Calculated properties

## BaLaPt (P4/nmm)
DFT (PBEsol) results
formation energy from the elements: -0.69 eV per atom

## RuCu4Ag4 (I4/mmm, tetragonal)
HISS results
theoretical VBM–CBM gap: 0.00 eV